DFT results

r²SCAN predicts that the (110) facet of Pt<sub>6</sub>InSn in No. 225 has an E<sub>surf</sub> of 1.6 J/m2.

r2SCANh predicts that Sn7SiO16 in R-3 has an atomic volume of 10 Å³ per atom.

G0W0@r2SCAN predicts that LiInSiO<sub>4</sub> in No. 62 has a computed E<sub>g</sub>,dir − E<sub>g</sub> (G0W0, no excitonic effects) of 0.06 eV.

the study of adsorption in HSE06+D4 (starting from r2SCAN's structures) gives the (110) facet of Ga<sub>4</sub>GeSb<sub>2</sub>Te in No. 82 (slab: large) (remark: at this coverage) an E<sub>ads</sub>(H) from HSE06+D4 of -0.03 eV.

r²SCAN gives Zr<sub>4</sub>AuIn<sub>3</sub> in No. 123 a net magnetic moment μ of 0.0 μB per atom.

RPBE gives the (001) surface of Ti5Fe3 in P4/mmm a RPBE adsorption energy of H of -0.69 eV, a RPBE adsorption energy of CH<sub>3</sub> of 0.16 eV and a ΔE_H* − ΔE_CH<sub>3</sub>* from RPBE of -0.86 eV.

HSE gives Y3NbO7 in C2221 a net magnetic moment μ of 0.0 μB per atom.

r²SCAN gives calcium pyrovanadate in No. 14 an atomic volume of 14 Å³ per atom.